- Al5Rh2Hf [I4/mmm], (100) face, 4.1 Å thick film: PBEsol density of states within about 0.2 eV of the Fermi level 0.817 states/eV per atom